Calculated properties

Ag3CuGe2S6 (space group P1) by PBEsol => energy of mixing from Cu2GeS3 and Ag2GeS3 in the Cc structure 4.477 meV/atom